Relaxed structures from a DFT study of Co at the coincidence interface of Ir(111) with bcc Ta(110)

They can include metastable forms and reference structures, such as a clean host or a free molecule. Learned potentials proposed many of the starting structures, and made any amorphous part.

A slab (CoIr71Ta40, net moment 2.9 μB), relaxed in r2SCAN with the first 22 atoms held:
112
Lattice="-4.078 7.0634 0 -6.7967 -7.0634 0 0 0 33.3" pbc="T T F"
Ta -5.884 -4.932 13.444
Ta -3.513 -3.5 13.44
Ta -6.576 -2.019 13.402
Ta -9.434 -0.747 13.437
Ta -3.997 -0.747 13.437
Ta -7.019 0.836 13.43
Ta -1.581 0.836 13.43
Ta -4.524 2.131 13.444
Ta -2.153 3.563 13.44
Ta -5.216 5.044 13.402
Ir -7.077 -4.745 15.714
Ir -8.327 -2.372 15.716
Ir -5.56 -2.445 15.664
Ir -2.89 -2.372 15.716
Ir -2.92 2.25 15.705
Ir -8.357 2.25 15.705
Ir -5.717 2.318 15.714
Ir -4.201 4.618 15.664
Ir -7.022 -0.145 15.756
Ir -1.585 -0.145 15.756
Ir -9.772 0.006 15.806
Ir -4.335 0.006 15.806
Ta -7.439 -4.192 6.504
Ta -4.983 -2.78 6.501
Ta -7.978 -1.366 6.505
Ta -2.541 -1.366 6.505
Ta -5.534 0.046 6.504
Ta -0.097 0.045 6.504
Ta -8.525 1.455 6.51
Ta -3.088 1.455 6.51
Ta -6.08 2.872 6.504
Ta -3.624 4.284 6.501
Ta -3.495 -3.487 8.744
Ta -2.136 3.576 8.744
Ta -5.939 -4.898 8.756
Ta -6.486 -2.076 8.752
Ta -9.477 -0.66 8.752
Ta -4.04 -0.66 8.752
Ta -7.023 0.752 8.756
Ta -1.586 0.752 8.755
Ta -4.579 2.165 8.755
Ta -5.127 4.987 8.753
Ta -7.416 -4.199 11.082
Ta -5.003 -2.775 11.066
Ta -7.987 -1.364 11.079
Ta -2.55 -1.364 11.079
Ta -5.526 0.041 11.103
Ta -0.089 0.041 11.102
Ta -8.524 1.462 11.087
Ta -3.086 1.462 11.087
Ta -6.057 2.864 11.081
Ta -3.643 4.287 11.066
Ir -5.675 -5.525 18.01
Ir -7.007 -3.194 17.973
Ir -4.266 -3.217 18.002
Ir -5.648 -0.863 17.992
Ir -8.399 -0.827 18.008
Ir -2.96 -0.827 18.008
Ir -7.021 1.487 17.991
Ir -4.316 1.539 18.012
Ir -1.584 1.488 17.991
Ir -2.911 3.844 17.988
Ir -5.639 3.873 17.965
Ir -4.289 6.202 17.993
Ir -7.019 -6.34 20.203
Ir -8.362 -3.982 20.2
Ir -5.65 -3.973 20.205
Ir -9.734 -1.637 20.205
Ir -7.014 -1.627 20.207
Ir -4.296 -1.636 20.204
Ir -1.578 -1.63 20.208
Ir -8.378 0.728 20.204
Ir -5.655 0.725 20.204
Ir -2.945 0.73 20.207
Ir -7.003 3.079 20.202
Ir -4.291 3.087 20.208
Ir -7.014 -4.765 22.423
Ir -8.372 -2.413 22.431
Ir -5.65 -2.413 22.43
Ir -2.934 -2.413 22.434
Ir -9.731 -0.06 22.427
Ir -7.002 -0.053 22.433
Ir -4.292 -0.052 22.438
Ir -1.583 -0.053 22.435
Ir -8.368 2.298 22.427
Ir -5.649 2.294 22.434
Ir -2.936 2.294 22.434
Ir -4.295 4.64 22.436
Ir -5.653 -5.552 24.627
Ir -7.013 -3.197 24.628
Ir -4.292 -3.198 24.628
Ir -8.368 -0.841 24.634
Ir -5.642 -0.826 24.635
Ir -2.947 -0.822 24.635
Ir -7.003 1.505 24.633
Co -4.294 1.512 24.635
Ir -1.582 1.519 24.634
Ir -5.643 3.841 24.634
Ir -2.942 3.846 24.637
Ir -4.297 6.218 24.638
Ir -7.013 -6.339 26.799
Ir -8.38 -3.984 26.797
Ir -5.655 -3.979 26.798
Ir -9.733 -1.621 26.797
Ir -7.014 -1.632 26.797
Ir -4.293 -1.619 26.79
Ir -1.58 -1.631 26.791
Ir -8.373 0.729 26.8
Ir -5.633 0.742 26.775
Ir -2.957 0.744 26.77
Ir -7.008 3.078 26.792
Ir -4.297 3.052 26.774

A slab (CoIr71Ta40, net moment 2.3 μB), relaxed in r2SCAN with the first 22 atoms held:
112
Lattice="-4.078 7.0634 0 -6.7967 -7.0634 0 0 0 33.3" pbc="T T F"
Ta -5.884 -4.932 13.444
Ta -3.513 -3.5 13.44
Ta -6.576 -2.019 13.402
Ta -9.434 -0.747 13.437
Ta -3.997 -0.747 13.437
Ta -7.019 0.836 13.43
Ta -1.581 0.836 13.43
Ta -4.524 2.131 13.444
Ta -2.153 3.563 13.44
Ta -5.216 5.044 13.402
Ir -7.077 -4.745 15.714
Ir -8.327 -2.372 15.716
Ir -5.56 -2.445 15.664
Ir -2.89 -2.372 15.716
Ir -2.92 2.25 15.705
Ir -8.357 2.25 15.705
Ir -5.717 2.318 15.714
Ir -4.201 4.618 15.664
Ir -7.022 -0.145 15.756
Ir -1.585 -0.145 15.756
Ir -9.772 0.006 15.806
Ir -4.335 0.006 15.806
Ta -7.44 -4.193 6.504
Ta -4.983 -2.781 6.501
Ta -7.979 -1.367 6.506
Ta -2.541 -1.367 6.506
Ta -5.534 0.045 6.504
Ta -0.097 0.045 6.504
Ta -8.525 1.454 6.51
Ta -3.088 1.454 6.51
Ta -6.08 2.871 6.504
Ta -3.624 4.283 6.502
Ta -3.495 -3.488 8.744
Ta -2.136 3.575 8.745
Ta -5.939 -4.899 8.756
Ta -6.486 -2.077 8.752
Ta -9.478 -0.661 8.752
Ta -4.04 -0.66 8.753
Ta -7.024 0.751 8.756
Ta -1.586 0.751 8.755
Ta -4.58 2.164 8.756
Ta -5.127 4.987 8.752
Ta -7.417 -4.2 11.081
Ta -5.003 -2.776 11.066
Ta -7.987 -1.365 11.079
Ta -2.55 -1.365 11.079
Ta -5.527 0.041 11.102
Ta -0.089 0.041 11.102
Ta -8.524 1.461 11.088
Ta -3.087 1.461 11.087
Ta -6.058 2.863 11.082
Ta -3.644 4.287 11.066
Ir -5.674 -5.525 18.009
Ir -6.999 -3.191 17.965
Ir -4.267 -3.22 17.989
Ir -5.646 -0.862 17.995
Ir -8.398 -0.829 18.009
Ir -2.96 -0.828 18.014
Ir -7.02 1.487 17.993
Ir -4.314 1.536 18.017
Ir -1.583 1.488 17.992
Ir -2.908 3.843 17.99
Ir -5.64 3.872 17.966
Ir -4.287 6.202 17.995
Ir -7.014 -6.342 20.202
Ir -8.362 -3.981 20.201
Ir -5.648 -3.974 20.204
Ir -9.732 -1.638 20.21
Ir -7.015 -1.633 20.206
Ir -4.295 -1.638 20.205
Ir -1.576 -1.632 20.207
Ir -8.38 0.727 20.204
Ir -5.66 0.72 20.209
Ir -2.938 0.728 20.215
Ir -7.002 3.08 20.203
Ir -4.289 3.091 20.205
Ir -7.013 -4.769 22.424
Ir -8.371 -2.416 22.436
Ir -5.652 -2.415 22.431
Ir -2.931 -2.414 22.435
Ir -9.729 -0.059 22.433
Ir -7.006 -0.055 22.422
Ir -4.293 -0.063 22.439
Ir -1.577 -0.056 22.425
Ir -8.368 2.292 22.43
Ir -5.652 2.298 22.428
Ir -2.929 2.29 22.424
Ir -4.29 4.648 22.433
Ir -5.653 -5.563 24.643
Ir -7.019 -3.195 24.643
Ir -4.29 -3.2 24.639
Ir -8.385 -0.853 24.649
Ir -5.658 -0.845 24.636
Ir -2.927 -0.839 24.637
Ir -7.009 1.505 24.633
Ir -4.286 1.51 24.639
Ir -1.576 1.507 24.631
Ir -5.639 3.87 24.642
Ir -2.933 3.882 24.657
Ir -4.278 6.209 24.655
Ir -7.008 -6.324 26.802
Ir -8.365 -3.99 26.803
Ir -5.659 -3.985 26.812
Co -9.729 -1.628 26.796
Ir -7 -1.626 26.8
Ir -4.294 -1.628 26.807
Ir -1.588 -1.644 26.801
Ir -8.373 0.725 26.799
Ir -5.661 0.728 26.807
Ir -2.918 0.727 26.807
Ir -7.006 3.074 26.81
Ir -4.296 3.087 26.802

A slab (CoIr72Ta40, net moment 1.8 μB), relaxed in r2SCAN with the first 22 atoms held:
113
Lattice="-4.078 7.0634 0 -6.7967 -7.0634 0 0 0 33.3" pbc="T T F"
Ta -5.884 -4.932 13.444
Ta -3.513 -3.5 13.44
Ta -6.576 -2.019 13.402
Ta -9.434 -0.747 13.437
Ta -3.997 -0.747 13.437
Ta -7.019 0.836 13.43
Ta -1.581 0.836 13.43
Ta -4.524 2.131 13.444
Ta -2.153 3.563 13.44
Ta -5.216 5.044 13.402
Ir -7.077 -4.745 15.714
Ir -8.327 -2.372 15.716
Ir -5.56 -2.445 15.664
Ir -2.89 -2.372 15.716
Ir -2.92 2.25 15.705
Ir -8.357 2.25 15.705
Ir -5.717 2.318 15.714
Ir -4.201 4.618 15.664
Ir -7.022 -0.145 15.756
Ir -1.585 -0.145 15.756
Ir -9.772 0.006 15.806
Ir -4.335 0.006 15.806
Co -5.125 4.989 4.812
Ta -0.126 -0.029 6.436
Ta -6.052 2.941 6.435
Ta -7.426 -4.199 6.493
Ta -5.003 -2.803 6.48
Ta -7.962 -1.348 6.483
Ta -2.638 -1.329 6.536
Ta -5.549 0.049 6.493
Ta -8.524 1.454 6.477
Ta -3.085 1.453 6.476
Ta -3.53 4.24 6.529
Ta -5.934 -4.91 8.735
Ta -3.499 -3.482 8.732
Ta -9.474 -0.67 8.739
Ta -1.587 0.741 8.749
Ta -7.031 0.76 8.736
Ta -4.578 2.171 8.748
Ta -6.488 -2.077 8.754
Ta -4.079 -0.642 8.801
Ta -2.097 3.554 8.793
Ta -5.128 4.985 8.785
Ta -7.408 -4.209 11.081
Ta -5.001 -2.771 11.067
Ta -7.991 -1.372 11.079
Ta -2.551 -1.367 11.088
Ta -5.535 0.047 11.101
Ta -0.09 0.031 11.097
Ta -8.524 1.462 11.076
Ta -3.087 1.46 11.09
Ta -6.057 2.871 11.076
Ta -3.644 4.286 11.075
Ir -5.675 -5.524 18.011
Ir -7 -3.191 17.967
Ir -4.269 -3.219 17.991
Ir -5.647 -0.862 17.995
Ir -8.398 -0.828 18.01
Ir -2.961 -0.828 18.01
Ir -7.021 1.488 17.994
Ir -4.315 1.539 18.011
Ir -1.584 1.488 17.994
Ir -2.91 3.844 17.99
Ir -5.641 3.873 17.967
Ir -4.288 6.202 17.995
Ir -7.017 -6.34 20.205
Ir -8.362 -3.983 20.204
Ir -5.649 -3.972 20.206
Ir -9.732 -1.636 20.206
Ir -7.015 -1.63 20.208
Ir -4.295 -1.636 20.206
Ir -1.578 -1.63 20.208
Ir -8.379 0.728 20.206
Ir -5.657 0.724 20.205
Ir -2.942 0.728 20.206
Ir -7.003 3.08 20.203
Ir -4.29 3.091 20.206
Ir -7.013 -4.766 22.427
Ir -8.371 -2.414 22.435
Ir -5.651 -2.414 22.432
Ir -2.934 -2.413 22.435
Ir -9.729 -0.058 22.431
Ir -7.011 -0.057 22.432
Ir -4.292 -0.058 22.431
Ir -1.574 -0.057 22.432
Ir -8.369 2.296 22.431
Ir -5.653 2.297 22.427
Ir -2.932 2.296 22.431
Ir -4.292 4.649 22.432
Ir -5.652 -5.552 24.639
Ir -7.01 -3.198 24.64
Ir -4.291 -3.198 24.642
Ir -8.372 -0.843 24.64
Ir -5.652 -0.844 24.641
Ir -2.934 -0.843 24.64
Ir -7.011 1.511 24.638
Ir -4.293 1.512 24.639
Ir -1.573 1.511 24.638
Ir -5.651 3.865 24.64
Ir -2.932 3.866 24.642
Ir -4.293 6.22 24.641
Ir -7.013 -6.334 26.81
Ir -8.372 -3.982 26.811
Ir -5.653 -3.981 26.811
Ir -9.732 -1.626 26.811
Ir -7.013 -1.628 26.811
Ir -4.295 -1.626 26.811
Ir -1.576 -1.628 26.811
Ir -8.37 0.727 26.81
Ir -5.653 0.73 26.81
Ir -2.932 0.727 26.81
Ir -7.013 3.081 26.812
Ir -4.294 3.082 26.811
